1. Pca2₁ HfO2 with Sc on 6.25% and V on 6.25% of the cation sites, unstressed, one Hf28Sc2V2O64 special quasi-random structure, single-domain, long axis labelled 1, positive 3 along the polarization relative to the fluorite parent phase: LDA (remark: not checked against measurements) d33,f with in-plane substrate clamping, along c -4.71 pm/V